Computed values

Task: estimate the r²SCAN ΔSCF on r²SCAN+rVV10 geometries result for an N atom (in a molecule with no bond to the surface; bonded to 2 C and Sn; one of 3 alike) of intact adsorbed Sn(NMe2)4 on trimethylsilylated α-cristobalite SiO2(101) (2.4 OSiMe3/nm², 2.4 OH/nm²) (0.61 nm⁻² coverage) (remark: its lab check passed, but had no case like this; one of several forms of this termination; at best metastable, as a reacted form is lower).
Answer: N 1s binding energy (referenced to the vacuum level of the adsorbate-free surface, calibrated to one measured line) 402.84 eV

Task: estimate the HSE06 ΔSCF on r²SCAN+rVV10 geometries result for an N atom (bonded to C and W; one of 2 alike) of intact adsorbed W(NtBu)2(NMe2)2 on hydroxylated m-HfO2(-111) with terminal and bridging OH coverages of 2.3 and 2.3 nm⁻² (0.57 nm⁻² coverage) (remark: its lab check passed, but had no case like this; at best metastable, as a reacted form is lower).
Answer: N 1s binding energy (referenced to the vacuum level of the adsorbate-free surface, calibrated to one measured line) 402.37 eV